Simulation summary

We ran r2SCAN+rVV10 on orthorhombic Cs2Np2Se5 (Cmce, orthorhombic) and found that its magnetic moment is 0.7 μB/atom.
We ran r2SCAN+rVV10 on triclinic C15H16N5O3 (P-1, triclinic) and found that its magnetic moment is 0.0 μB/atom.